Simulation summary

GGA-PBEsol gives IrB in P6$_3$/mmc a bulk modulus B$_0$ of 344 GPa.
GGA-PBEsol predicts that ordered Cs$_2$MgSn$_{0.5}$Si$_{0.5}$ in Amm2 has a bulk modulus B$_0$ of 12 GPa.